First-principles data

Q: What does LAK on r2SCAN geometries give for a Ga atom (bonded to 5 O; 3.14 Å from the defect) at interstitial H (charge +1; as a hydroxyl; nearest metals Ga at 2.4 Å, Ga at 2.6 Å, Ga at 2.7 Å, In at 2.8 Å and In at 2.9 Å) in amorphous In-Ga oxide (In:Ga = 1:5) (remark: such values missed their lab check; a learned potential made the glass)?
A: The ⁷¹Ga quadrupole coupling constant (C_Q) is -9.8 MHz.